Calculated properties

monoclinic TlSbF6 in #12, (1 0 0) slab, 3.8 Å film
functional: PBEsol
VBM depth below vacuum: 8.8 eV

orthorhombic SnTiS3Se in #44, (1 1 0) slab, 10.1 Å film
functional: optB88-vdW
VBM depth below vacuum: 6.0 eV

monoclinic CdSbP in #5, (1 0 0) slab, 4.4 Å film
functional: PBEsol
VBM depth below vacuum: 4.5 eV

orthorhombic Hg2Cd3S4Te in #44, (1 0 0) slab, 8.5 Å film
functional: HSE06
VBM depth below vacuum: 5.8 eV

rhombohedral Pb3MgS2Se2 in #160, (11-20) slab, 8.2 Å film
functional: PBEsol
VBM depth below vacuum: 4.9 eV

trigonal Ti2HfSiC4 in #156, (11-20) slab, 6.7 Å film
functional: r2SCAN+rVV10
VBM depth below vacuum: 4.1 eV

orthorhombic CuSrS2 in #63, (0 0 1) slab, 4.5 Å film
functional: HSE06
VBM depth below vacuum: 5.6 eV

orthorhombic Cd3Mg2STe4 in #44, (1 0 0) slab, 9.0 Å film
functional: HSE06
VBM depth below vacuum: 6.2 eV

Mg2SnSiP4 in I-4, (100) surface, 5.8 Å film
functional: N12-SX
VBM depth below vacuum: 5.1 eV

tetragonal GaZn2AgS4 in #121, (1 0 0) slab, 5.5 Å film
functional: HSE06
VBM depth below vacuum: 6.7 eV

orthorhombic In5P4Sb in #44, (1 0 0) slab, 8.5 Å film
functional: r2SCAN
VBM depth below vacuum: 5.3 eV

rhombohedral SnPb3O6 in #148, (11-20) slab, 5.9 Å film
functional: HSEsol
VBM depth below vacuum: 5.9 eV

monoclinic GaFrS2 in #15, (0 0 1) slab, 10.9 Å film
functional: PBEsol
VBM depth below vacuum: 5.3 eV

Mo4WS4Se6, point defect Te_{Se} (site 1 of 6) in a sheet, 1 in 12
functional: PBEsol
remark: doubtful
VBM depth below vacuum: 5.7 eV

monoclinic YSr2SbO6 in #14, (0 1 0) slab, 5.9 Å film
functional: PBEsol
VBM depth below vacuum: 5.0 eV

monoclinic BiCaS2Br in #12, (0 1 0) slab, 4.0 Å film
functional: r2SCAN
VBM depth below vacuum: 6.5 eV

trigonal SnAgCsCl6 in #149, (11-20) slab, 10.2 Å film
functional: LDA
VBM depth below vacuum: 6.4 eV

monoclinic Sn4TiS9Se in #8, sheet, 1 layer
functional: r2SCAN+rVV10
VBM depth below vacuum: 6.4 eV

monoclinic UB2O6 in #5, sheet, 2 layers
functional: HSE06+D3(BJ)
VBM depth below vacuum: 9.3 eV

Pb2STe in C2/m, (001) surface, 7.2 Å film
functional: r2SCAN
VBM depth below vacuum: 4.1 eV

Sb2STe2 in R-3m, sheet, 1 layer
functional: HSE06+D3
VBM depth below vacuum: 5.2 eV

orthorhombic AgCsSe4 in #19, (1 0 0) slab, 8.6 Å film
functional: PBEsol+D3(BJ)
VBM depth below vacuum: 4.1 eV

monoclinic Al2NP in #8, (0 1 0) slab, 6.9 Å film
functional: LDA
VBM depth below vacuum: 5.6 eV

B-Ta2O5 in #15, (0 0 1) slab, 8.0 Å film
functional: SG4
VBM depth below vacuum: 8.2 eV

KGdS2 in R-3m, (11-20) surface, 6.1 Å film
functional: PBEsol
VBM depth below vacuum: 4.2 eV

rhombohedral Ga3InN2As2 in #160, (11-20) slab, 5.4 Å film
functional: r2SCAN
VBM depth below vacuum: 5.1 eV

perite (BiPbO2Cl), (1 1 0) slab, 5.1 Å film
functional: HSE06
VBM depth below vacuum: 6.0 eV

CsScMnBr6 in P312, (11-20) surface, 10.2 Å film
functional: HISS
VBM depth below vacuum: 7.5 eV

hexagonal Zr2N2Te in #194, (11-20) slab, 5.5 Å film
functional: PBEsol
VBM depth below vacuum: 5.4 eV

tetragonal Sn2CdBeAs4 in #82, (1 0 0) slab, 11.6 Å film
functional: r2SCAN
VBM depth below vacuum: 4.9 eV

monoclinic Zn3MgS4 in #8, (0 1 0) slab, 7.7 Å film
functional: r2SCAN+D3(BJ)
VBM depth below vacuum: 6.5 eV

AgBSe2, (110) film, about 8 Å thick (on the ordered crystal's own axes)
functional: sX-LDA
VBM depth below vacuum: 6.1 eV